{"compound": "LaRbSe2", "space_group": "#166", "method": "PET-OMAD-S (machine-learned potential)", "elastic stiffness c44 [GPa]": 20.40, "ν_VRH": 0.283, "aggregate compressional wave velocity VP [km/s]": 3.449, "isotropic aggregate VS [km/s]": 1.896, "Debye temperature derived from elastic moduli [K]": 195.9}
{"compound": "NiRh3", "space_group": "#187", "method": "TM", "remark": "not the ground state; doubtful: it includes the strain energy of another functional's geometry", "heat of formation [eV per atom]": 0.09}